{"compound": "ZrWO5", "space_group": "I4mm", "method": "r2SCAN", "remark": "doubtful", "direction-averaged hole mass m_h (harmonic mean) [m0]": 1.580}
{"compound": "Pb2WTeO8", "space_group": "I-4", "system": "on the lattice of Ba2WTeO8", "method": "PBE", "direction-averaged hole mass m_h (harmonic mean) [m0]": 1.730}
{"compound": "Sr3ZrHfTiO9", "space_group": "Amm2", "system": "P = 10 GPa", "method": "PBEsol", "direction-averaged hole mass m_h (harmonic mean) [m0]": 1.267}
{"compound": "Pb5SSe4", "space_group": "Immm", "system": "+3.6% uniaxial strain along [001], other dimensions held", "method": "r2SCAN", "direction-averaged hole mass m_h (harmonic mean) [m0]": 0.157, "energy difference ΔE with respect to the unstrained lattice [meV atom⁻¹]": 9.774, "stress along the uniaxial loading direction (positive for tension) [GPa]": 2.949}
{"compound": "ZrTi3O8", "space_group": "Cm", "system": "P = 10 GPa", "method": "GFN1-xTB (tight binding)", "remark": "doubtful", "direction-averaged hole mass m_h (harmonic mean) [m0]": 3.200}
{"compound": "SnSi4C5", "space_group": "P3m1", "method": "LDA", "direction-averaged hole mass m_h (harmonic mean) [m0]": 0.607}
{"compound": "GaAl5P6", "space_group": "Cm", "method": "PBEsol", "direction-averaged hole mass m_h (harmonic mean) [m0]": 0.318}
{"compound": "tetragonal ZrOS", "space_group": "P4/nmm", "system": "-1.2% biaxial strain in the (110) plane", "method": "GLLB-SC", "direction-averaged hole mass m_h (harmonic mean) [m0]": 0.530}